Calculated properties

When SrAlSiN3 (P2_1) is calculated with r2SCAN+U ΔSCF, scaled to measurement, the energy of Ce³⁺'s lowest 4f-5d absorption is 2.89 eV and the energy of Ce³⁺'s 5d-4f emission is 2.53 eV.